DFT results

DFT-HSE06 run on In3NPSb [Cm, #8], neutral In vacancy (V_In) (site 5 of 6), 36-atom supercell, elemental reference states (remark: doubtful: it includes the strain energy of another functional's geometry) finished: formation energy = 2.62 eV
DFT-PBEsol run on Ti3VWC5 [R3m, #160], neutral C vacancy (Vac_C) (site 1 of 5), 40-atom supercell, elemental reference states finished: formation energy = 0.10 eV